Computed values

According to HSE12, the (100) surface of SrO2 (Cmcm) (7.7 Å film) has an electron affinity of 1.08 eV.

At the HSE06 level, a Se-on-Sb substitution in Cs2SnSb2 (C2/c, monoclinic) (1 in 12) shows a lattice constant a of 11.04 Å, a lattice constant b of 15.56 Å, a lattice constant c of 7.547 Å, a mean distance from the doped site to its 2 nearest neighbours of 2.941 Å and a change in volume per atom of -0.728 %.

At the HSEsol level, the Ba2TaS2Se2(100) surface (I4/mmm, tetragonal) (11.9 Å film) shows a density of states within about 0.2 eV of the Fermi level of 0.303 states/eV per atom.

According to PET-OMat-S+D3(BJ) (machine-learned potential), the NaIrS2(11-20) surface (P-3m1, trigonal) (5.4 Å film) has a surface energy of 1.41 J/m2.

According to r²SCAN, a neutral vacant Pd site in ZrPdSn (P6_3/mmc, hexagonal) (36-atom cell) has a density of states within about 0.4 eV of the Fermi level of 0.594 states/eV per atom.

According to WC, neutral Mg on the Al site in MgLuAlO4 (R3m, rhombohedral) (28-atom cell, from the pure elements) (remark: doubtful: it includes the strain energy of another functional's geometry) has a formation energy of 2.76 eV.

At the rev-vdW-DF2 level, neutral In on the S site in In2SeS (P-3m1, trigonal) (32-atom cell, from the pure elements) shows a formation energy of 2.82 eV.

According to BEEF-vdW, a Sn-on-Al substitution (site 4 of 4) in CaMg3Al8 (P3m1, trigonal) (1 in 24) has a density of states within about 0.4 eV of the Fermi level of 0.431 states/eV per atom.

According to r²SCAN, ScInGa2N4 (C2/m, monoclinic) has a volume of 10.7 Å³/atom.

At the r2SCAN+SOC level, the ZrInSn(001) surface (Cmcm, orthorhombic) (10.4 Å film) shows a work function of 4.10 eV.

At the HSE03 level, ScRuSi (P-62m) shows a density of states within about 0.4 eV of the Fermi level of 0.170 states/eV per atom.

According to TM, a Ti-on-In substitution in InAl3P4 (R3m, rhombohedral) (1 in 4) (remark: doubtful: it includes the strain energy of another functional's geometry) has a substitution energy of -0.21 eV.

At the PBEsol level, the In2GaAlTe4(100) surface (I-42m, tetragonal) (4.1 Å film) shows a surface energy of 0.26 J/m2.

At the PBEsol+DMFT level, the (110) surface of HfMnIr2 (Fm-3m) (4.4 Å film) shows a computed band gap of 0.00 eV.

According to PBEsol, the Cs2SnHgBr6(11-20) surface (R-3, rhombohedral) (12.0 Å film) has an ionization potential of 5.49 eV.

At the HSE03 level, Ti substituting for W (14-fold site) in W (Pm-3n) (12.5% Ti) shows a density of states within about 0.4 eV of the Fermi level of 0.573 states/eV per atom.

According to r2SCAN+SOC, Zr8Au (I4/mmm, tetragonal) (remark: doubtful: it includes the strain energy of another functional's geometry) has a formation energy of -0.09 eV/atom.

According to PBEsol, La6BiO12 (R-3, rhombohedral) has a density of states within about 0.4 eV of the Fermi level of 0.849 states/eV per atom.

According to HSE06, a Zn-on-Al substitution in CoGa4Al (I4/mcm, tetragonal) (1 in 4) has a substitution energy of 0.61 eV.

At the PBEsol level, the SrSbS2I(010) surface (P2_1/m, monoclinic) (15.7 Å film) shows a computed band gap of 1.72 eV.

According to PBEsol, the KHgS(001) surface (C2/m, monoclinic) (7.1 Å film) has a surface energy of 0.17 J/m2.

According to PET-OMat-S (machine-learned potential), Ta12Os3Ru (I4/mmm) has a formation energy of -0.27 eV/atom.

At the PBEsol level, a neutral vacant Ca site in BaCaCuBiO5 (P4mm, tetragonal) (36-atom cell, from the pure elements) (remark: doubtful) shows a formation energy of 7.12 eV.

At the r²SCAN level, the Au8InSn2(100) surface (C2/m, monoclinic) (14.7 Å film) (remark: doubtful: it includes the strain energy of another functional's geometry) shows a surface energy of 0.43 J/m2.